Simulation summary

crystal & system & functional & remark & site-projected s spin magnetisation (PAW sphere) [electrons] & atomic p spin population (PAW sphere) [electrons] & d-projected spin population within the atomic PAW sphere [electrons] \\
\hline
non-crystalline InGaZnO4 & In atom (neighbours O at 2.15, 2.15, 2.28, 2.28 and 2.43 Å; nearest metal Zn at 2.98 Å; 1.89 Å from the defect) with the most spin in its sphere at an O vacancy (charge +1; the missing O was bonded to 1 In, 1 Ga and 1 Zn; nearest metals In at 1.9 Å, Zn at 2.1 Å, Ga at 2.3 Å, In at 3.0 Å and In at 3.4 Å) & HSE06 on r²SCAN geometries & a learned potential made the glass; it may ionize in a larger cell; this form is never the stable one in HSE06 & 0.133 & 0.045 & 0.004 \\